Calculated properties

In7P2AsSb4 (space group R3m, rhombohedral) by PET-MAD-S 1.6 (machine-learned potential) => lowest optical-branch frequency at the BZ center (negative for an imaginary mode) 20.74 cm⁻¹
Ti2CoAl2 (space group R3m, rhombohedral) by EAM (force field) => lowest optical-branch frequency at the BZ center (negative for an imaginary mode) 67.23 cm⁻¹
ordered Mg0.5Cd0.5BeS2 (space group P3m1, trigonal) by SevenNet-l3i5+D3(BJ) (machine-learned potential) => lowest optical-branch frequency at the BZ center (negative for an imaginary mode) 29.79 cm⁻¹
FeCo2Pt5 (space group Cmmm, orthorhombic) by EAM (force field) => lowest optical-branch frequency at the BZ center (negative for an imaginary mode) 61.43 cm⁻¹
Ru2FeAl (space group Fm-3m) by DFT (PBEsol) (remark: not the ground state) => lowest optical-branch frequency at the BZ center (negative for an imaginary mode) 207.7 cm⁻¹
CoNiMn2 (space group P-6m2) by DFT (PBEsol) => lowest optical-branch frequency at the BZ center (negative for an imaginary mode) 76.34 cm⁻¹
Ba2IrPtS6 (space group Fm-3m, cubic) by MACE-MPA-0 (machine-learned potential) => lowest optical-branch frequency at the BZ center (negative for an imaginary mode) -172.7 cm⁻¹
W2Nb2CN (space group P3m1, trigonal) by MACE-MPA-0 (machine-learned potential) => lowest optical-branch frequency at the BZ center (negative for an imaginary mode) 51.87 cm⁻¹